crystal & symmetry & case & method & remark & result \\
\hline
IrSn2 & Fm-3m & (311) surface, 3.8 Å film & PBEsol & - & DOS within ~0.2 eV of E$_F$ 0.610 states/eV per atom \\
ordered In$_{0.5}$Ga$_{0.375}$Al$_{0.125}$Sb & Cm & Si dopant on a Ga site (Si$_{Ga}$) (site 2 of 3), 1 in 6 & HSE06 & - & calculated gap between the highest occupied and lowest unoccupied levels 0.000 eV \\
LaYBi & P4/nmm & - & PBEsol & - & bulk modulus K 56 GPa \\
Sr$_3$MgN & Pm$\bar{3}$m & - & r2SCAN & - & DOS within ~0.4 eV of E$_F$ 0.753 states/eV per atom \\
Ge$_2$Te$_3$ & P$\bar{3}$1m & - & r2SCAN+rVV10 & - & unit cell dimension a 6.938 angstrom; cell parameter along the c axis 7.084 angstrom; volumetric mass density 5.939 g cm⁻³; mean nearest-neighbour distance 2.615 angstrom; mean interlayer spacing ⟨d⟩ 7.084 angstrom \\
Ir$_3$Zn$_2$ & R$\bar{3}$m & - & PBEsol & - & calculated energy band gap 0.00 eV \\
YRu4P2 & P42/mnm & (001) surface, 3.7 Å film & vdW-DF2 & - & E$_{vac}$ − E$_F$ 4.13 eV \\
Ag$_5$Cu & Amm2 & (0 1 0) face, 4.2 Å film & HSE06 & - & calculated energy band gap 0.00 eV \\
KPbBr$_3$ & Cmcm & - & PET-MAD-S 1.6 (machine-learned potential) & - & Voigt–Reuss–Hill shear modulus 7.77 GPa; modulus of elasticity (Hill average) 20.62 GPa; ν$_{VRH}$ 0.328; longitudinal sound speed in the polycrystalline material 2.568 km/s; transverse acoustic velocity v$_T$ in polycrystalline form 1.301 km/s; θ$_D$^el 132.5 K \\
YHBrI & - & neutral Br-site vacancy (V$_{Br}$) in a sheet, 36-atom cell & r2SCAN+rVV10 & doubtful & EA 3.24 eV \\
D03 Mg3Y & Fm-3m & neutral Y vacancy, 32-atom cell, Y-rich & HSE06 & doubtful: it includes the strain energy of another functional's geometry & E$_{form}$ 0.51 eV \\
IrPt$_8$ & I4/mmm & (0 0 1) face, 5.8 Å film & r2SCAN & - & E$_{vac}$ − E$_F$ 5.74 eV \\